First-principles data

Task: estimate the DFT (PBEsol) result for a substitutional In impurity at the Zn site (In$_{\mathrm{Zn}}$) in cubic zinc telluride (F-43m) (1/16 substitution) (remark: doubtful: it includes the strain energy of another functional's geometry).
Answer: substitutional energy 1.30 eV

Task: estimate the DFT (PBE) result for a substitutional Y impurity at the Zr site (Y$_{\mathrm{Zr}}$) in rutile-type zirconia (1/8 substitution) (remark: doubtful: it includes the strain energy of another functional's geometry).
Answer: substitutional energy 2.23 eV

Q: What does SevenNet-l3i5 (machine-learned potential) give for a substitutional Ni impurity at the Pd site (Ni$_{\mathrm{Pd}}$) in CsCl-type LiPd (Pm-3m) (1/16 substitution)?
A: The substitutional energy is 1.46 eV.

Q: What does DFT (PBE) give for a substitutional Pb impurity at the Ga site (Pb$_{\mathrm{Ga}}$) in trigonal Al$_{2}$InGa$_{3}$Sb$_{6}$ (P31m) (1/9 substitution) (remark: doubtful: it includes the strain energy of another functional's geometry)?
A: The substitutional energy is 0.86 eV.